Simulation summary

At the G0W0@ωB97X-D3(BJ)//ωB97X-D3(BJ) level, gaseous BClBr (name: bromochloroboron) (remark: not checked against measurements) shows a BE of occupied level 1 (levels counted from the highest, degeneracies grouped) of 8.8 eV, a BE of occupied level 2 (levels counted from the highest, degeneracies grouped) of 11.5 eV, a BE of occupied level 3 (levels counted from the highest, degeneracies grouped) of 11.8 eV, a BE of occupied level 4 (levels counted from the highest, degeneracies grouped) of 13.1 eV, a BE of occupied level 5 (levels counted from the highest, degeneracies grouped) of 13.6 eV and a BE of occupied level 6 (levels counted from the highest, degeneracies grouped) of 14.4 eV.
At the G0W0@ωB97X-D3(BJ)//ωB97X-D3(BJ) level, gaseous CS2 (name: carbon disulfide) shows a BE of occupied level 1 (levels counted from the highest, degeneracies grouped) of 10.1 eV, a BE of occupied level 2 (levels counted from the highest, degeneracies grouped) of 13.5 eV, a BE of occupied level 3 (levels counted from the highest, degeneracies grouped) of 14.7 eV and a BE of occupied level 4 (levels counted from the highest, degeneracies grouped) of 16.8 eV.
According to G0W0@ωB97X-D3(BJ)//ωB97X-D3(BJ), gaseous NbCl (name: niobium monochloride) (remark: not checked against measurements) has a BE of occupied level 1 (levels counted from the highest, degeneracies grouped) of 7.4 eV, a BE of occupied level 2 (levels counted from the highest, degeneracies grouped) of 7.4 eV, a BE of occupied level 3 (levels counted from the highest, degeneracies grouped) of 7.7 eV, a BE of occupied level 4 (levels counted from the highest, degeneracies grouped) of 7.9 eV, a BE of occupied level 5 (levels counted from the highest, degeneracies grouped) of 11.3 eV and a BE of occupied level 6 (levels counted from the highest, degeneracies grouped) of 11.6 eV.
At the G0W0@ωB97X-D3(BJ)//ωB97X-D3(BJ) level, gaseous SrCp (name: (cyclopentadienyl)strontium) (remark: not checked against measurements) shows a BE of occupied level 1 (levels counted from the highest, degeneracies grouped) of 5.2 eV, a BE of occupied level 2 (levels counted from the highest, degeneracies grouped) of 8.4 eV, a BE of occupied level 3 (levels counted from the highest, degeneracies grouped) of 12.7 eV, a BE of occupied level 4 (levels counted from the highest, degeneracies grouped) of 12.8 eV, a BE of occupied level 5 (levels counted from the highest, degeneracies grouped) of 13.3 eV and a BE of occupied level 6 (levels counted from the highest, degeneracies grouped) of 17.2 eV.
According to G0W0@ωB97X-D3(BJ)//ωB97X-D3(BJ), gaseous HfCl3(NC4H8) (name: trichloro(pyrrolidino)hafnium) (remark: not checked against measurements) has a BE of occupied level 1 (levels counted from the highest, degeneracies grouped) of 9.3 eV, a BE of occupied level 2 (levels counted from the highest, degeneracies grouped) of 11.6 eV, a BE of occupied level 3 (levels counted from the highest, degeneracies grouped) of 11.7 eV, a BE of occupied level 4 (levels counted from the highest, degeneracies grouped) of 11.9 eV, a BE of occupied level 5 (levels counted from the highest, degeneracies grouped) of 12.1 eV and a BE of occupied level 6 (levels counted from the highest, degeneracies grouped) of 12.4 eV.
According to G0W0@ωB97X-D3(BJ)//ωB97X-D3(BJ), gaseous SiMe2Br2 (name: dibromodimethylsilane) has a BE of occupied level 1 (levels counted from the highest, degeneracies grouped) of 10.5 eV, a BE of occupied level 2 (levels counted from the highest, degeneracies grouped) of 10.6 eV, a BE of occupied level 3 (levels counted from the highest, degeneracies grouped) of 10.9 eV, a BE of occupied level 4 (levels counted from the highest, degeneracies grouped) of 11.1 eV, a BE of occupied level 5 (levels counted from the highest, degeneracies grouped) of 12.5 eV and a BE of occupied level 6 (levels counted from the highest, degeneracies grouped) of 12.6 eV.
At the G0W0@ωB97X-D3(BJ)//ωB97X-D3(BJ) level, gaseous CH2Ph (name: benzyl radical) (remark: not checked against measurements) shows a BE of occupied level 1 (levels counted from the highest, degeneracies grouped) of 7.4 eV, a BE of occupied level 2 (levels counted from the highest, degeneracies grouped) of 9.2 eV, a BE of occupied level 3 (levels counted from the highest, degeneracies grouped) of 9.6 eV, a BE of occupied level 4 (levels counted from the highest, degeneracies grouped) of 10.6 eV, a BE of occupied level 5 (levels counted from the highest, degeneracies grouped) of 12.1 eV and a BE of occupied level 6 (levels counted from the highest, degeneracies grouped) of 12.5 eV.
According to G0W0@ωB97X-D3(BJ)//ωB97X-D3(BJ), gaseous SbCl2(OMe) (name: dichloro(methoxo)antimony) has a BE of occupied level 1 (levels counted from the highest, degeneracies grouped) of 10.7 eV.
At the G0W0@ωB97X-D3(BJ)//ωB97X-D3(BJ) level, gaseous AlCl2(NMe2) (name: dichloro(dimethylamido)aluminium) shows a BE of occupied level 1 (levels counted from the highest, degeneracies grouped) of 9.2 eV.
According to G0W0@ωB97X-D3(BJ)//ωB97X-D3(BJ), gaseous Mo(CO)4(NH3) (name: amminetetracarbonylmolybdenum) (remark: not checked against measurements) has a BE of occupied level 1 (levels counted from the highest, degeneracies grouped) of 7.4 eV, a BE of occupied level 2 (levels counted from the highest, degeneracies grouped) of 7.7 eV, a BE of occupied level 3 (levels counted from the highest, degeneracies grouped) of 13.0 eV, a BE of occupied level 4 (levels counted from the highest, degeneracies grouped) of 13.1 eV, a BE of occupied level 5 (levels counted from the highest, degeneracies grouped) of 13.8 eV and a BE of occupied level 6 (levels counted from the highest, degeneracies grouped) of 14.2 eV.
At the G0W0@ωB97X-D3(BJ)//ωB97X-D3(BJ) level, gaseous WF6(NMe3) (name: hexafluoro(trimethylamine)tungsten) (remark: not checked against measurements) shows a BE of occupied level 1 (levels counted from the highest, degeneracies grouped) of 11.6 eV, a BE of occupied level 2 (levels counted from the highest, degeneracies grouped) of 13.7 eV, a BE of occupied level 3 (levels counted from the highest, degeneracies grouped) of 13.8 eV, a BE of occupied level 4 (levels counted from the highest, degeneracies grouped) of 14.1 eV, a BE of occupied level 5 (levels counted from the highest, degeneracies grouped) of 14.1 eV and a BE of occupied level 6 (levels counted from the highest, degeneracies grouped) of 14.4 eV.
At the G0W0@ωB97X-D3(BJ)//ωB97X-D3(BJ) level, gaseous Sn(SiCl3)Cl3 (name: trichloro(trichlorosilyl)tin) shows a BE of occupied level 1 (levels counted from the highest, degeneracies grouped) of 10.9 eV.